At the revM11 level, SrZrO3 [Cmcm] shows a calculated VBM–CBM gap of 10.84 eV.
According to hybrid DFT (HSE06), RbVBr6 [F-43m] (+4.5% uniaxial strain along [001]) has a crystal density of 3.391 g/cc, a mean nearest-neighbour (NN) spacing of 2.580 Å, a shortest V nearest-neighbour distance of 2.414 Å and a longest V bond length in the first coordination shell of 2.431 Å.
At the DFT (PBEsol) level, Pb₇Bi₂ [#162] shows a volume of 30.2 Å³ per atom.
At the rVV10 level, NbReSe₄ [#6] shows an effective mass of electrons of 0.67 m_e.
As measured, unstrained MnCo2Si (Heusler, Fm-3m) has an ordered moment of 3.57 μB (for Mn). According to hybrid DFT (HSE06), L21 MnCo₂Si (+2.4% (001) biaxial strain) has a DOS within ~0.2 eV of EF of 0.227 states/eV per atom, a degree of spin polarisation around EF of 51.06 % and a largest atomic spin magnetic moment of 3.476 μB.
According to AM05, Ca2BO3F [R-3c] has an elastic constant C11 of 80.00 GPa, an elastic constant C12 of 42.89 GPa, an elastic constant C13 of 44.25 GPa, an elastic constant C33 of 77.57 GPa and an elastic constant C44 of 0.44 GPa.
At the DFT (PBEsol) level, Mg₂Lu₂Pt₃ [#166] shows a calculated VBM–CBM gap of 0.00 eV.
According to DFT (r2SCAN), BaCa2InO4F [I4/mcm] (on the lattice of BaCa2GaO4F) has an effective mass of electrons of 0.51 m_e.
According to DFT (PBEsol), Sc6CoSe2 [P-62m] has an E_form of -0.84 eV atom⁻¹.
At the hybrid DFT (HSE06) level, TiPd₅Si [#123] shows an elastic constant C33 of 289.9 GPa, an elastic constant C44 of 76.09 GPa, a ν_VRH of 0.328, a longitudinal wave velocity of the polycrystalline aggregate of 5.462 km/s, a shear sound speed (polycrystalline) of 2.765 km/s and a Debye temperature (elastic) of 375.6 K.
According to PET-MAD-S 1.6 (machine-learned potential), Hf₆PtSn [#147] has a G_Hill of 50.97 GPa, a VRH Young's modulus of 132.7 GPa, a highest Gamma-point phonon wavenumber of the calculated cell of 197.9 cm^-1, an energy relative to the Pm3̄ ordering of -13.33 meV/atom, a ν_VRH of 0.302 and a longitudinal wave velocity of the polycrystalline aggregate of 3.582 km/s.
According to DFT (r2SCAN), AlBiO₃ [#12] (-1% (001) biaxial strain) has a calculated smallest direct gap of 3.228 eV.
According to DFT (r2SCAN), Na₂InH₅ [#123] has a volume of 14.7 Å³ per atom.
Experimentally, Al4CO4 (orthorhombic) has a refractive index of 1.985 (at 589 nm, least principal value). At the G0W0+BSE level, Al₄CO₄ [#36] shows a reflectivity R(λ = 589 nm) of 8.762 % and a refractive index at 589 nm of 1.841.
At the DFT (r2SCAN) level, La₄PdPt₃Si₄ [#5] (+1% (001) biaxial strain) shows a unit-cell parameter a of 6.106 Å, a b-axis lattice constant of 14.77 Å, a c lattice constant of 5.979 Å, a crystal density of 8.372 g/cc, a mean nearest-neighbour (NN) spacing of 2.706 Å and a shortest La nearest-neighbour distance of 3.204 Å.
At the DFT (PBEsol) level, Ta₅Cr₄ [#139] (-1% (110) biaxial strain) shows a volume of 14.7 Å³ per atom.